| Crystal | Space group | Functional | Computed HOMO-LUMO gap [eV] | Largest local magnetic moment (spin contribution) [μB] |
|---|---|---|---|---|
| NaTl2MnCl6 | I4/m | HSE | 1.878 | 3.829 |